First-principles data

| formula | symmetry | functional | real part of the dielectric function at 633 nm | imaginary part of the relative permittivity at 633 nm |
|---|---|---|---|---|
| Ba3PtIn3Sn2 | P-62m | DFT-r2SCAN | -3.2 | 18 |
| Ba5Sn4 | C2/m | DFT-r2SCAN | 6.1 | 14 |